{"compound": "delta-WN", "system": "+0.75% [0001]/[1-100] shear strain", "method": "DFT-HSE06", "remark": "without LO-TO splitting", "highest phonon wavenumber at q = 0 (without LO–TO splitting) [cm^-1]": 506}
{"compound": "trigonal potassium lithium cadmium telluride (KLiCdTe2)", "space_group": "P3m1", "method": "DFT-PBEsol", "remark": "without LO-TO splitting", "highest phonon wavenumber at q = 0 (without LO–TO splitting) [cm^-1]": 294}
{"compound": "tetragonal GaIn2NAs2", "space_group": "I-4m2", "method": "DFT-r2SCAN", "remark": "without LO-TO splitting", "highest phonon wavenumber at q = 0 (without LO–TO splitting) [cm^-1]": 418}
{"compound": "tetragonal FeK2GeTe4", "space_group": "I-42m", "system": "uniaxial ε_[001] = +1%, ε_⊥ = 0", "method": "DFT-r2SCAN", "remark": "without LO-TO splitting", "highest phonon wavenumber at q = 0 (without LO–TO splitting) [cm^-1]": 255}
{"compound": "tetragonal Cd-Zr-Zn compound Cd2Zr2Zn", "space_group": "I4/mmm", "method": "PET-MAD-S 1.6 (machine-learned potential)", "remark": "without LO-TO splitting", "highest phonon wavenumber at q = 0 (without LO–TO splitting) [cm^-1]": 187}
{"compound": "MoSiGe", "space_group": "P3212", "system": "at 9 GPa", "method": "DFT-r2SCAN", "remark": "without LO-TO splitting", "highest phonon wavenumber at q = 0 (without LO–TO splitting) [cm^-1]": 378}
{"compound": "TiRu3C", "space_group": "Pm-3m", "system": "on the lattice of ZrRu3C", "method": "optB86b-vdW", "remark": "without LO-TO splitting", "highest phonon wavenumber at q = 0 (without LO–TO splitting) [cm^-1]": 521}
{"compound": "orthorhombic TiCu3S2Te2", "space_group": "Cmm2", "method": "PET-OMAD-S (machine-learned potential)", "remark": "without LO-TO splitting", "highest phonon wavenumber at q = 0 (without LO–TO splitting) [cm^-1]": 408}
{"compound": "Ca4Pd4ZnHg", "space_group": "C2/m", "method": "DFT-r2SCAN", "remark": "without LO-TO splitting", "highest phonon wavenumber at q = 0 (without LO–TO splitting) [cm^-1]": 216}
{"compound": "delta′-NbN", "system": "+1.6% axial strain in the [0001] direction", "method": "HSE12", "remark": "without LO-TO splitting", "highest phonon wavenumber at q = 0 (without LO–TO splitting) [cm^-1]": 692}
{"compound": "rhombohedral iron selenide (Fe2Se3)", "space_group": "R-3c", "method": "DFT-r2SCAN", "remark": "without LO-TO splitting", "highest phonon wavenumber at q = 0 (without LO–TO splitting) [cm^-1]": 300}
{"compound": "ScAgO", "space_group": "P4/nmm", "method": "DFT-PBEsol", "remark": "without LO-TO splitting", "highest phonon wavenumber at q = 0 (without LO–TO splitting) [cm^-1]": 585}
{"compound": "tetragonal sodium scandium oxide (NaScO2)", "space_group": "I41/amd", "method": "DFT-PBEsol", "remark": "without LO-TO splitting", "highest phonon wavenumber at q = 0 (without LO–TO splitting) [cm^-1]": 481}
{"compound": "VRh3", "space_group": "Pm-3m", "system": "+1.2% uniaxial strain along [001]", "method": "DFT-r2SCAN", "remark": "without LO-TO splitting", "highest phonon wavenumber at q = 0 (without LO–TO splitting) [cm^-1]": 231}
{"compound": "BaCu4As2", "space_group": "Cmmm", "system": "+2.4% biaxial strain in the (100) plane", "method": "DFT-PBEsol", "remark": "without LO-TO splitting", "highest phonon wavenumber at q = 0 (without LO–TO splitting) [cm^-1]": 265}
{"compound": "orthorhombic Ti-Nb-Al compound Ti2NbAl3", "space_group": "Cmmm", "method": "PET-MAD-S 1.6 (machine-learned potential)", "remark": "without LO-TO splitting", "highest phonon wavenumber at q = 0 (without LO–TO splitting) [cm^-1]": 319}